1. hypochlorous acid (space group P212121, no. 19): r²SCAN+rVV10 calculated density 1.57 g/cc, energy relative to competing phases 178 meV/atom, cohesive energy per atom 2.60 eV atom⁻¹
2. YC6Te (space group P3m1, no. 156): r²SCAN+rVV10 mean atomic volume 14.8 Å³ per atom